double perovskite BiNdO6Sr2 by r²SCAN → static permittivity 20.2
As2Cl9Cs3 (P-3m1) by r²SCAN+rVV10 → mean on site force constant (Cs) 26 N/m, mean on site force constant (As) 143 N/m, mean on site force constant (Cl) 53 N/m
pyrochlore O7Pt2Y2, conduction electrons by HSE06 + SOC → Seebeck coefficient at 900 K (doping 1e+18 per cm³) -696 μV/K, Seebeck coefficient at 900 K (doping 1e+19 per cm³) -498 μV/K, Seebeck coefficient at 900 K (doping 1e+20 per cm³) -302 μV/K, Seebeck coefficient at 900 K (doping 1e+21 per cm³) -125 μV/K
Ge2P4Sr3 (P2_1/c), temperature: 600 K by r²SCAN+rVV10 → lattice thermal conductivity (a) 2.2 W/(m K), lattice thermal conductivity (b) 2.1 W/(m K), lattice thermal conductivity (c) 2.6 W/(m K)